First-principles data

formula & space group & case & theory & hole effective mass (harmonic mean over directions) [mₑ] \\
\hline
ordered Hf0.5Zr0.5O2 & Pc, #7 & (001) biaxial strain, ε∥ = +1.6%, ε⊥ = 0 & SCAN & 1.736 \\
InAl2PAs2 & I-4m2, #119 & at 0.5 gigapascals & GLLB-SC & 0.262 \\
MgZnW2O8 & P2, #3 & - & r2SCAN & 2.368 \\
ordered Sc0.25Al0.75N & P-43m, #215 & at the lattice parameters of GaAl3N4 & WC & 1.824 \\